formula; system; method; remark; result
the reaction TaH(NH2)Cp2* → Ta(NH2)Cp2* + H* on N-terminated ε-TaN(10-11); -; optB88-vdW//rev-vdW-DF2; "the same calculation in rev-vdW-DF2 missed its lab check; an adsorbate's ring lies on the surface, and has nearly left its metal"; Ea from the adsorbed reactant 0.71 eV
bare Cu(110); ordered monolayer of the carboxylic acid C19H38O2 (R-COOH → RCOO* + ½ H2, R = octadecyl); rev-vdW-DF2; this kind of calculation missed its lab check; molecular areal density of lowest energy per molecule (candidates 3.72, 4.46 and 5.58) 4.46 molecules/nm²
Zr(NEtMe)4 adsorbed on bare Pd(111); coverage 0.61 per nm², intact; r2SCAN+rVV10; -; "deformation energy of the surface 0.37 eV; adsorbate deformation energy 1.32 eV; interaction energy of the strained adsorbate and surface in the distortion/interaction analysis -5.53 eV; Ec^nl contribution to E_ads -1.60 eV"
amorphous InGaZnO4 with 6.9 OH per nm²; "band of the rock of CH3 bonded to C (the 2nd highest in wavenumber of 3 such; one mode per cell) at the reacting site after the step O-AlMe(OiPr)* + H2O → O-Al(OH)(OiPr)* + CH4 (earlier: AlMe2(OiPr) monomer binds at O-H and loses Me as CH4), 1.2 nm² cell"; r2SCAN+rVV10; "not checked against measurements; one small patch, and a learned potential made the glass; the product may have lower forms"; absolute IR intensity A per cell (E-field perpendicular to the surface) 22 km/mol
surface-fluorinated bixbyite Y2O3(111) (F coverage: 3.1 atoms/nm²); ligand transfer F* + AlCl(CH3)2 → CH3* + AlFCl(CH3), which hands CH3 to a top Y atom (originally bonded to 3 O and 3 F), 1.94 nm² cell; RPBE//r2SCAN+rVV10; "not checked against measurements; the reagent may bind far more strongly at the surface's O"; adsorption energy before reaction (negative if bound) -1.22 eV
hydroxylated (-111) face of monoclinic-phase HfO2 bearing 2.3 terminal and 2.3 bridging OH groups per square nanometer; "surface Hf atom (bonded to 6 O, and to O of the adsorbate; 1.9 Å below the adsorbate-free surface's top heavy atom; one of 2 alike) beside intact adsorbed 2,2,6,6-tetramethyl-3,5-heptanedione (enol), coverage 0.57 per nm²"; r2SCAN ΔSCF on r2SCAN+rVV10 geometries; "its lab check passed, but had no case like this; its calibration, in a metal, may not carry over; at best metastable, as a reacted form is lower; less sure for a transition metal in a compound"; Hf 4f7/2 BE (vs. E_vac of the adsorbate-free surface, one-point calibration to experiment) 21.47 eV
amorphous indium gallium oxide with an atomic In:Ga ratio of 2:1; "O atom (bonded to 2 In and 1 Ga; to 2 In and 2 Ga without the defect; 3.49 Å from the defect) at an O vacancy (charge +2; the missing O was bonded to 1 In and 2 Ga; nearest metals Ga at 2.1 Å, In at 2.2 Å, Ga at 2.6 Å, Ga at 2.8 Å and In at 3.6 Å)"; HSE06 on r2SCAN geometries; "such values missed their lab check; a learned potential made the glass; includes a lasting rearrangement of the glass"; ¹⁷O quadrupolar coupling constant C_Q 5.61 MHz
antipolar orthorhombic (Pbca) Hf0.5Zr0.5O2 with Er on 6.25% of the cation sites and compensating vacancies on 1.56% of the O sites; clamped to the polar phase's (001) plane at 0% biaxial strain, in its own lowest orientation, one quasi-random Hf15Zr15Er2O63 cell; HSE06 on r2SCAN+rVV10 geometries; not checked against measurements; ΔE vs. polar Pca21 film -6.0 meV per formula unit